Computed values

amorphous SiBCN network in which 8% of the atoms are hydrogen (simulation cell Si28B24N54C8H10), one He atom, at one cell's lowest site, centred 3.25 Å from the nearest atom of the undisturbed glass, closest contact He to N 3.25 Å by r2SCAN on r2SCAN+rVV10 geometries (remark: not checked against measurements; the glass is a bond-switching model) -> solution energy (relative to the free gas, negative if bound) 0.00 eV
an extra Sb atom in amorphous InGaZnO4, charge +5, Fermi level at mid-gap, mean over cells' lowest sites by r2SCAN+rVV10 on r2SCAN geometries (remark: not checked against measurements; a learned potential made the glass) -> insertion energy relative to bulk Sb -1.99 eV, solution energy relative to a free Sb atom -4.78 eV